Computed values

When NaBa3Ti5Ta3O21 (Cmc21, orthorhombic) is calculated with at 0 K, r²SCAN, the maximum clamped Pockels coefficient r^S is 4.29 pm/V, the max. n³r^S/ε (ε parallel to the field) is 0.64 pm/V and the maximum clamped electro-optic figure of merit n³r is 49.2 pm/V.
We ran r²SCAN, with independent particles on ScPb (P4/mmm, tetragonal) and found that its imaginary refractive index k of the film at 365 nm is 2.80 and its film refractive index at 365 nm is 2.33.
When SbIO5 (C2/c, monoclinic) is calculated with HSE06, the calculated E_gap is 3.49 eV.
We ran r²SCAN+U on Zn2V3O8 (P63mc, hexagonal) (remark: the magnetic order is undecided) and found that its site magnetic moment (max.) is 0.81 μB, its J_s is 0.26 T and its energy gain of the FM state over the most stable alternative spin configuration is 1 meV per magnetic atom.
We ran r²SCAN+U on CaCrP2O7 (P-1, triclinic) and found that its ρ_calc is 3.37 g/cm3 and its formation energy ΔE_cp relative to the most competing phases is 15 meV/atom.
We ran r²SCAN on OsAs4 (C2/m, monoclinic) and found that its phonon thermal conductivity κ_ph in the direction where it is highest, from the Boltzmann equation with r2SCAN at 300 K is 31.09 W m⁻¹ K⁻¹.
We ran r²SCAN on RhAs (Pnma) and found that its ρ_calc is 9.44 g/cm3, its formation energy ΔE_cp relative to the most competing phases is 24 meV/atom and its density of states at the Fermi level is 0.43 per eV per atom. Measurements on it find a density of 9.72 g/cm³ (cherepanovite, natural mineral with minor Ru, Pt, Ni, calculated from X-ray cell).
When NaC6O3N3H15Br (P31c, trigonal) is calculated with HSE06+D3, the calculated E_gap is 5.79 eV.
We ran r²SCAN0 on Cs2Hf2O5 (C2/m) and found that its cell volume per atom is 20.1 A^3/atom.
When the (001) surface of Sm2PbTe (I41/amd) is calculated with r²SCAN+rVV10, the surface energy per unit area is 0.73 J m-2.
We ran r²SCAN with the gap of HSE06, with independent particles on zinc rhodium oxide spinel and found that its imaginary refractive index k of the film at 248 nm is 1.09 and its film refractive index at 248 nm is 2.23.
We ran r²SCAN on the (010) surface of Ga4Sb2O9 (Pbam, orthorhombic) and found that its surface energy per unit area is 0.65 J m-2.
We ran HSE06 on magnesium metavanadate (MgV2O6) (P-1, triclinic) and found that its calculated minimum vertical gap between the valence and conduction bands is 4.03 eV.
When ε-Ag3Sn (Pmmn) is calculated with r²SCAN, the ρ(300 K) for 8 nm × 8 nm wire from r2SCAN is 20.2 μΩ·cm.
When La2MgZrO6 (P21/c, monoclinic) is calculated with r²SCAN, the high-frequency dielectric constant ε_∞ (r2SCAN) is 4.40.
When Li2Pd3Au7 (Fmmm, orthorhombic) is calculated with r²SCAN with the coupling to phonons, the linear specific heat coefficient at the r2SCAN level is 9.52 mJ/(mol K²).
We ran r²SCANh on TbCuTe2 (P3m1) and found that its ρ_calc is 7.00 g/cm3 and its formation energy ΔE_cp relative to the most competing phases is 19 meV/atom.
When FeSi-type osmium monosilicide (P213, cubic) is calculated with r²SCAN, the aa component of the lattice thermal conductivity tensor at 300 K (BTE with r2SCAN force constants) is 18.04 W m⁻¹ K⁻¹, the lattice contribution to the thermal conductivity along b at 300 K (Boltzmann transport, r2SCAN meta-GGA) is 18.04 W m⁻¹ K⁻¹, the κ_L along c at 300 K (r2SCAN-BTE) is 18.04 W m⁻¹ K⁻¹, the phonon mean-free-path at a normalised accumulated thermal conductivity of 0.5 at 300 K (Peierls–Boltzmann equation, r²SCAN) is 54.4 nm, the average lattice thermal conductivity κ_L at 300 K without isotope scattering (Boltzmann transport equation, r2SCAN) is 18.35 W m⁻¹ K⁻¹ and the 4ph scattering rate Γ_4ph normalised by the total rate for heat-carrying modes at 300 K (BTE with r2SCAN force constants) is 5.0 %.
When LiGe2N3 (Cmc21) is calculated with r²SCAN, the G is 95 GPa and the Young's modulus E is 230 GPa.
We ran r²SCAN on the (211) surface of A15 Mo3Ga and found that its surface energy per unit area is 2.89 J m-2.
When Mo3Se3Br (R-3, rhombohedral) (temperature: 300) is calculated with Boltzmann equation in PET-OMat, on a structure that the potential relaxed and DFT didn't, the phonon ⟨Γ/ω⟩ at 300 K (MLIP, BTE) is 1.20 %, the κ_C/(κ_P + κ_C) at 300 K (phonon BTE, ML potential) is 2.29 %, the 4ph share of the total scattering rate of heat-carrying phonons at 300 K (phonon BTE with an ML potential) is 5.9 % and the mean free path above which phonons carry half of the heat at 300 K (Boltzmann transport, machine-learned potential) is 61.1 nm.
When Na2Mg2O3 (P21/c, monoclinic) is calculated with r²SCAN, the cell volume per atom is 12.8 A^3/atom.
When silver metasilicate (Ag2SiO3) (P212121, orthorhombic) is calculated with PBEsol, the net magnetic moment μ is 0.00 Bohr magnetons per atom.
When SrCaSn (Pnma, orthorhombic) is calculated with HSE06, the net magnetic moment μ is 0.00 Bohr magnetons per atom.